Ga1 In1 O3 [R$\bar{3}$]
functional: DFT-r2SCAN
conduction-band effective mass: 0.20 m0

Ge1 Hf1 O4 [P$\bar{4}$m2]
functional: DFT-r2SCAN
conduction-band effective mass: 0.27 m0

S2 Zr1 [I$\bar{4}$2d]
functional: AM05
conduction-band effective mass: 0.93 m0

Mo2 S1 Se2 Te5 W2 [Cm]
functional: SCAN
remark: doubtful
conduction-band effective mass: 0.53 m0

Hf1 O7 Pb3 Sn1 [I4mm]
functional: DFT-PBE
conduction-band effective mass: 0.47 m0

33R-SiC, +3% uniaxial strain along [11-20]
functional: GFN1-xTB (tight binding)
conduction-band effective mass: 0.58 m0
experiment: unstrained SiC (phase not stated): electron mass = 0.6 m_e (mean value)

Br5 K1 Sn2 [I4/mcm]
functional: DFT-PBEsol
remark: doubtful
conduction-band effective mass: 0.40 m0

ordered Cs$_{0.5}$Rb$_{0.5}$Br [P4/mmm]
functional: PBE+D3(BJ)
conduction-band effective mass: 0.33 m0

C1 Si9 [I$\bar{4}$]
functional: GFN1-xTB (tight binding)
remark: doubtful
conduction-band effective mass: 0.42 m0

InGaAl2O6 [R3]
functional: DFT (LDA)
conduction-band effective mass: 0.33 m0

Hf1 O8 Si2 Zr1 [P2]
functional: DFT-PBE
conduction-band effective mass: 1.63 m0

Sc2TaNbO8 [C2]
functional: DFT-PBE
conduction-band effective mass: 2.38 m0

ordered Hf$_{0.5}$Zr$_{0.5}$O$_2$ [Pc]
functional: mBJ
conduction-band effective mass: 2.04 m0

Mg1 O1 [Fm$\bar{3}$m]
functional: TPSS
conduction-band effective mass: 0.36 m0

ordered InP$_{0.8}$As$_{0.2}$ [R3m]
functional: DFT (LDA)
conduction-band effective mass: 0.04 m0

Bi1 Na1 O6 Zr2 [P4/mmm], on the lattice of NaBiTi2O6
functional: WC
conduction-band effective mass: 0.40 m0

Bi1 Li2 Nb1 O6 [R3], +0.5% uniaxial strain along [0001]
functional: DFT-PBEsol
conduction-band effective mass: 0.74 m0

Al1 Ga1 O6 Sc2 [R3]
functional: DFT-PBEsol
conduction-band effective mass: 2.34 m0

Hf2GeSiO8 [I-4], +3% uniaxial strain along [100]
functional: DFT-PBEsol
remark: doubtful: the k-points may have missed a band edge, or a crossing of bands
conduction-band effective mass: 1.22 m0

Al2 Bi1 Se4 [P4/nnc]
functional: DFT (LDA)
conduction-band effective mass: 0.41 m0

LuNbO4 [P21]
functional: DFT-PBEsol
remark: doubtful
conduction-band effective mass: 1.76 m0

rock-salt CsI, +1.5% biaxial strain in the (001) plane
functional: PBE+D3(BJ)+SOC
conduction-band effective mass: 0.33 m0
experiment: unstrained CsI (CsCl type, Pm-3m): electron mass = 0.96 m_e (polaron mass)

ordered Ge$_{0.125}$Si$_{0.875}$ [R3m], -1% biaxial strain in the (0001) plane
functional: GFN1-xTB (tight binding)
conduction-band effective mass: 0.33 m0

Ag3 Li1 O2 [Ibam], +1.12% shear strain between [010] and [001]
functional: DFT-PBE
conduction-band effective mass: 1.40 m0